Simulation summary

1. gaseous NBr3⁺, doublet, cation of: nitrogen tribromide: ωB97X-D3(BJ) zero-point energy 0.152 eV
2. TiSi(100)-Ti (FeB prototype), flat clean surface, slab cut with (Si) as the second layer, 0.86 Å beneath the top one, primitive surface mesh: PBEsol + Boltzmann transport (remark: the same calculation in r2SCAN missed its lab check on pure metals) non-specularity 1 − p of electron scattering (0 if specular) 0.258, ⟨Δρ·d⟩ per surface, average over current directions, thick film 14.08 μΩ cm nm, resistivity size-effect coefficient per surface, Δρ × t, thick-film limit, transport along [010] 14.86 μΩ cm nm, resistivity size-effect coefficient per surface, Δρ × t, thick-film limit, transport along [001] 13.32 μΩ cm nm, diffuse scattering fraction 1 - p before relaxation (0 for specular scattering) 0.206, (ρ_film − ρ0)·t/2 for a thick film with two identical, totally diffuse surfaces 54.54 μΩ cm nm
3. the gas-phase reaction Rh(hfac)(CO)2 → Rh(CO)2 + hfac, hfac: hexafluoroacetylacetonate: r²SCAN+rVV10//PBE0-D3(BJ) (remark: not checked against measurements) enthalpy of reaction at 298 K 440.6 kJ/mol
4. substitutional H on an O site in amorphous indium gallium oxide (In/Ga = 1/5), Ga–H–Ga bridge in charge state -1, bonds of 1.54 and 1.93 Å, min. H···O separation 2.29 Å: r²SCAN (remark: a learned potential made the glass; this method's wavenumbers just missed their lab check) ω_max of H (harmonic) 2064 cm⁻¹, q_Bader(H) -0.42 e
5. In₂O₃ in the amorphous state, O atom (bonded to 4 In at 2.10 to 2.38 Å), sample 3, generated by quenching, no defect introduced: HSE06 on r²SCAN geometries (remark: such values missed their lab check; a learned potential made the glass; the sign means little, as η is near 1) nuclear quadrupole coupling constant C_Q of ¹⁷O -2.37 MHz
6. restructured fluorinated (-111)-oriented monoclinic HfO₂ surface with F, after exchanging 4.6 × 10¹⁴ O atoms/cm² for 2 F apiece, in-plane supercell area: 1.31 nm2: r²SCAN+rVV10 (remark: a rebuilt layer, which a real surface needn't reach) energy of the highest occupied electronic state in the slab's upper half, with the vacuum level at zero -9.81 eV, LUMO energy of the top half of the slab with respect to the vacuum level -4.13 eV
7. V_N near the Al₂O₃/GaN(0001) interface, d = 1.5 Å from interface 1 into GaN, (0001) Ga-face of GaN abutting Al₂O₃, NN: 4 Ga: HSE (remark: one site in one model; shallow levels aren't counted; the defect moves or rebonds away from this site; includes a wider rearrangement of the stack) lowest-energy charge state with the Fermi level at the GaN valence band edge 3 e, q (EF at GaN CBM) 1 e
8. aqueous complex formation ([Pd(H₂O)₄]^2+ + C₃H₃N₂^- = [Pd(C₃H₄N₂)(OH)(H₂O)₂]^+ + H₂O), ligand, in any protonation state: imidazole: ωB97M-V/SMD//B3LYP-D4 with no outer waters (remark: this method missed its lab check; the method's mean absolute error on like measurements is 8.1 log units) common logarithm of the equilibrium binding constant at 25 °C 30.7, standard Gibbs free energy of reaction at 25 °C -175.0 kJ/mol
9. gas-phase dissociative electron attachment e⁻ + Mg(NH2)(NEtMe) → Mg(NEtMe) + NH2⁻: r²SCAN-D4//ωB97X-D3(BJ) (remark: not checked against measurements) thermochemical threshold Eth(0 K) 2.82 eV
10. low-density non-crystalline InGaZnO₄ (mass density 5.24 g/cm³), O atom (bonded to 2 In, 1 Ga and 1 Zn; 2.84 Å from the defect) at an O vacancy (charge 0; the missing O was bonded to 2 Ga and 1 Zn; nearest metals Zn at 1.5 Å, Ga at 1.5 Å, Ga at 2.6 Å, In at 3.3 Å and In at 3.8 Å): r²SCAN (remark: not checked against measurements; a learned potential made the glass; includes a lasting rearrangement of the glass; with the core hole its sign may differ) initial-state O 1s core-level binding energy shift relative to the O average in the defect-free film 0.25 eV, defect-induced initial-state shift in the O 1s binding energy of the same atom -0.34 eV
11. cyclo[CCCHCHCH] adsorbed on Ru(10-11): rev-vdW-DF2 (remark: this method missed its lab check) formation energy w.r.t. CH₄(g) + H₂(g) 4.51 eV
12. amorphous SiBCN with 8% H (modelled as Si28B24N54C8H10), one CH4 molecule, at one cell's bottleneck, in a ring of 3 Si, 4 B, 1 C and 6 N atoms, centred 1.37 Å from the nearest atom of the undisturbed glass, closest contact H to H 1.90 Å, at the transition state: r²SCAN+rVV10 (remark: the glass is a bond-switching model; for the intact gas, which may also react with the glass) largest harmonic wavenumber of the guest species with the host immobilized 3240 cm⁻¹, guest harm. vib. freq. (2nd highest, glass fixed) 3200 cm⁻¹, rigid-host harmonic frequency ω of guest mode 3 (in descending order of frequency) 3170 cm⁻¹, 4th largest harmonic wavenumber of the guest species with the host immobilized 3050 cm⁻¹, 5th largest harmonic wavenumber of the guest species with the host immobilized 1580 cm⁻¹, 6th largest harmonic wavenumber of the guest species with the host immobilized 1570 cm⁻¹
13. Y-doped wurtzite Al₀.₈₃Sc₀.₁₇N with Y on 16.7% of cation sites, fully relaxed, single Al₃₂Sc₈Y₈N₄₈ SQS: HSE (remark: this method missed its lab check) calculated band gap (counting any defect levels) 4.29 eV
14. ZrF₄ (amorphous), reaction Zr* + F* + SiCl4(g) → ZrCl* + SiFCl3(g) at a top Zr atom (originally bonded to 6 F), in-plane supercell area: 1.39 nm2: rev-vdW-DF2//r²SCAN+rVV10 (remark: not checked against measurements; one site of one small amorphous model) ΔE_rxn for the ligand-uptake step -0.20 eV
15. one F atom replacing one O atom in amorphous In-Zn oxide (In:Zn atomic ratio 5:1), O site, originally CN = 3 with r(O–In) = 2.09, 2.10, 2.16 Å, EC − EF = 0, w.r.t. ½F₂ and ½O₂: HSE06 (relaxed in HSE06) (remark: a learned potential made the glass; not checked against measurements; one site in one model; may include the glass's own relaxation) ΔEf (charge +1) -1.28 eV
16. WO₂I_ads → WO₂_ads + I_ads on silicon-terminated tetragonal WSi₂(112): r²SCAN+rVV10//rev-vdW-DF2 (remark: the same calculation in rev-vdW-DF2 missed its lab check) forward activation barrier from the adsorbed reactant 0.19 eV